Q: What does r²SCAN+rVV10 give for Cs6PtSeI2 (space group P4/nmm)?
A: The mass fraction released as I in the first step is 19.2 %.

Q: What does r²SCAN+rVV10 give for CsNaBa2I4 (space group P2_1/c)?
A: The mass fraction released as I in the first step is 40.6 %.

Q: What does r²SCAN give for Cs2CaYI6 (space group P-6m2) (species: I, start: crystal)?
A: The mass fraction released as I in the first step is 11.0 %.

Q: What does r²SCAN+rVV10 give for Ca3PtI4 (space group P-3m1)?
A: The mass fraction released as I in the first step is 15.4 %.